Simulation summary

## Na<sub>2</sub>CoHfO<sub>4</sub> [C2/m]
DFT (PBEsol) results
theoretical band gap: 0.00 eV

## cubic perovskite strontium manganese trioxide, cell parameters taken from SrVO<sub>3</sub>
DFT (PBEsol) results
largest spin moment on one atom: 2.629 μB
measured: unstrained SrMnO3 (cubic, Pm-3m): ordered moment 2.6 μB (for Mn, 77 K)

## Y3Sc2Al2N7 [R3m], -1% biaxial strain in the (0001) plane
DFT (PBE) results
energy relative to the unstrained cell: 3.263 meV/atom
mean in-plane stress, positive in tension: -4.302 GPa

## MnPtAgAl [F-43m]
DFT (PBEsol) results
density: 10.76 g/cm³
mean distance to the nearest neighbour: 2.682 Å
lattice constant a: 6.194 Å
mean distance from the Al site to its 8 nearest neighbours: 2.682 Å